DFT results

GeSiSe3 (space group P-31m) was studied in r2SCAN+rVV10, where its germanium electric field gradient (Vzz) equals 0.85 ×10²¹ V/m², its EFG asymmetry parameter η at the Ge site equals 0.00, its modulus of the germanium nuclear quadrupole coupling e²Qq/h equals 4.02 MHz, its highest pure quadrupole resonance frequency of germanium equals 0.669 MHz, its silicon electric field gradient (Vzz) equals -2.82 ×10²¹ V/m² and its EFG asymmetry parameter η at the Si site equals 0.00. Within r2SCAN+rVV10, Tc2Br3F3 (space group P2/c) is found to have a technetium electric field gradient (Vzz) of 18.2 ×10²¹ V/m², an EFG asymmetry parameter η at the Tc site of 0.16, a modulus of the technetium nuclear quadrupole coupling e²Qq/h of 56.7 MHz and a highest pure quadrupole resonance frequency of technetium of 9.43 MHz. Within r²SCAN, La2In3Ga (space group Fmmm) is found to have a gallium electric field gradient (Vzz) of 0.43 ×10²¹ V/m², an EFG asymmetry parameter η at the Ga site of 0.06, a modulus of the gallium nuclear quadrupole coupling e²Qq/h of 1.77 MHz and a highest pure quadrupole resonance frequency of gallium of 0.885 MHz. VTeI (space group P21/m) was studied in r2SCAN+rVV10, where its iodine electric field gradient (Vzz) equals -11.3 ×10²¹ V/m², its EFG asymmetry parameter η at the I site equals 0.95, its modulus of the iodine nuclear quadrupole coupling e²Qq/h equals 188 MHz and its highest pure quadrupole resonance frequency of iodine equals 50.2 MHz.